Q: What does r2SCAN meta-GGA give for Ba<sub>2</sub>MgGa<sub>2</sub> (C2/m, no. 12)?
A: The plasma frequency is 2.13 eV, the rms Fermi velocity is 2.91 ×10⁵ m/s, the resistivity times mean free path is 33.0 ×10⁻¹⁶ Ω m², the lowest plasma frequency is 1.77 eV, the highest plasma frequency is 2.37 eV and the resistivity times mean free path along best axis is 28.2 ×10⁻¹⁶ Ω m².

Task: estimate the r2SCAN+U result for RaMnO<sub>3</sub> (P6<sub>3</sub>/mmc, no. 194).
Answer: mean electron effective mass 1.90 m_e

Q: What does r2SCAN meta-GGA give for La<sub>3</sub>Pd<sub>3</sub>Ga (C2/m, no. 12)?
A: The plasma frequency is 2.72 eV, the rms Fermi velocity is 2.91 ×10⁵ m/s, the resistivity times mean free path is 21.0 ×10⁻¹⁶ Ω m², the lowest plasma frequency is 2.24 eV, the highest plasma frequency is 3.16 eV and the resistivity times mean free path along best axis is 16.0 ×10⁻¹⁶ Ω m².

Q: What does r2SCAN+rVV10 give for C<sub>10</sub>H<sub>8</sub>N<sub>2</sub>O<sub>4</sub>S (P-1, no. 2)?
A: The mean electron effective mass is 3.40 m_e.

Q: What does r2SCAN meta-GGA give for Pd<sub>5</sub>Zn (Cmmm, no. 65)?
A: The unscreened plasma energy of free electrons is 5.21 eV, the least unscreened plasma energy over polarisations is 4.57 eV, the plasmonic quality −ε1/ε2 at 633 nm is 0.74, the sunlight absorbed by an opaque piece is 29 %, the daylight through a 10 nm film is 24 % and the width of hyperbolic range is 0.00 eV.

Q: What does r2SCAN+rVV10 give for C<sub>10</sub>H<sub>18</sub>CaCl<sub>2</sub>N<sub>2</sub>O<sub>4</sub> (P2<sub>1</sub>/c, no. 14)?
A: The electron mass within layers is 6.0 m_e, the electron density of states mass is 8.2 m_e, the effective density of conduction states at 300 K is 5.9e+20 per cm³, the distance to the next conduction band is 0.00 eV, the hole mass is 15 m_e and the hole mass within layers is 11 m_e.

Task: estimate the r2SCAN meta-GGA result for Y<sub>2</sub>Au<sub>4</sub>In<sub>3</sub> (P-3m1, no. 164).
Answer: electrons per atom (filled shells, In 5p) 2.3 and band centre from the Fermi level (filled shells, In 5p) -3.39 eV

Task: estimate the r2SCAN meta-GGA result for TaNiZn (P-62m, no. 189).
Answer: field gradient Vzz (Ta) 5.16 ×10²¹ V/m², field gradient's asymmetry (Ta) 0.74, quadrupole coupling size (Ta) 396 MHz, highest NQR line (Ta) 79.8 MHz, field gradient Vzz (Zn) 2.73 ×10²¹ V/m² and field gradient's asymmetry (Zn) 0.65